We ran HSE06 on monoclinic Cu2HgSiTeS3 (Cm) and found that its calculated band gap is 1.2 eV.

When monoclinic Bi2MgTe4 (C2/m) is calculated with r2SCANh, the calculated band gap is 1.7 eV.

We ran r2SCAN+rVV10 on orthorhombic Ca8SnN2 (Immm) and found that its calculated band gap is 0.0 eV.

We ran G0W0 with spin-orbit coupling on Zn2SiO4 (I-42d) and found that its calculated band gap is 5.7 eV. When Zn2SiO4 (willemite, R-3) is measured, the band gap is 5.4 eV.

We ran DD-r2SCANH on CaAl2C2 (P-3m1) and found that its calculated band gap is 1.8 eV.

When rhombohedral Cs2Sr3Si4Te4O24 (R-3) is calculated with HSE06, the calculated band gap is 4.8 eV.

We ran an optimally tuned hybrid with spin-orbit coupling on rhombohedral SrLaAlGeO6 (R3) and found that its calculated band gap is 6.1 eV.

When orthorhombic HgSn15S16 (Cmc21) is calculated with HSE06, the calculated band gap is 1.4 eV.

We ran HSE06 on orthorhombic Ba2YInO5 (Ima2) and found that its calculated band gap is 3.4 eV.

When tetragonal Al2BiAs (I-42d) is calculated with r2SCAN+rVV10, the calculated band gap is 1.2 eV.

When V2O4(SeO3) (P212121) is calculated with HSE06, the calculated band gap is 4.3 eV.

When orthorhombic BeCN2 (Pnma) is calculated with HSE06, the calculated band gap is 3.9 eV.

We ran HSE06 on orthorhombic Cd2TaNbO7 (Imma) and found that its calculated band gap is 3.6 eV.

When cubic CsMoS2 (P-43m) is calculated with HSE06, the calculated band gap is 1.5 eV.

When MoIn26P26Cl (R3m) is calculated with HSE06, the calculated band gap is 0.0 eV.

We ran HSE06 on orthorhombic Ba3InAs3 (Pnma) and found that its calculated band gap is 1.1 eV.